Q: What does r2SCAN+SOC give for Ga substituting for B in Ni2B (I4/mcm) (1 in 8)?
A: The density of states within about 0.4 eV of the Fermi energy is 0.657 states/eV per atom.